DFT results

- UKCsCl₆ (P-31c, no. 163): r2SCAN+U site-projected magnetic moment of U 1.89 Bohr magnetons
- ZrTi2Co3 (P4/mmm): r2SCAN meta-GGA site-projected magnetic moment of Zr -0.04 Bohr magnetons, site-projected magnetic moment of Ti -0.32 Bohr magnetons
- Pt₂Pd₃Fe₂ (C2/m, no. 12): r2SCAN meta-GGA site-projected magnetic moment of Fe 3.47 Bohr magnetons, site-projected magnetic moment of Pt 0.44 Bohr magnetons
- RhCo₂Rb₂S₄ (Fmmm, no. 69): r2SCAN meta-GGA site-projected magnetic moment of Co 1.17 Bohr magnetons, site-projected magnetic moment of Rh 0.44 Bohr magnetons, site-projected magnetic moment of S 0.04 Bohr magnetons